formula	space group	case	method	remark	result
InGaZnO4	P2/m	Ir on Ga's site, Ga and Zn ordered in rows, charge +1, spin 1/2, about Cs symmetry, nucleus: Ga with 5 O at 1.85 to 2.20 Å, 3.43 Å from the atom with the most spin, mean of 2 alike	DD-PBE0 on HSE06 geometries	-	⁶⁹Ga quadrupole coupling constant -14.3 MHz; atomic spin population (Voronoi partitioning) 0.012 electrons
β-Ga<sub>2</sub>O<sub>3</sub>	-	nearest-neighbor C<sub>O</sub>–C<sub>O</sub> pair, charge -1, spin 1/2, on the O site with 3 Ga at a mean 1.87 Å and the O site with 3 Ga at a mean 1.87 Å, about C2h symmetry, nucleus: Ga with 3 O at 1.85 to 1.87 Å and 1 C at 1.99 Å, 1.99 Å from the atom with the most spin, mean of 4 alike	PBEsol on HSE06 geometries	-	⁶⁹Ga quadrupole coupling constant -20.2 MHz; atomic spin population (Voronoi partitioning) 0.065 electrons
wurtzite GaN	P63mc	vacancy of Ga next to a vacancy of N, charge +3, spin 3/2, about Cs symmetry, nucleus: Ga with 4 N at 1.93 to 1.94 Å, 1.94 Å from the atom with the most spin, mean of 2 alike, the lower in isotropic coupling's size of 2 such	PBEsol on HSE06 geometries	a state with opposed spins is lower; the ground state is unsure; the sign means little, as η is near 1	⁶⁹Ga quadrupole coupling constant -5.85 MHz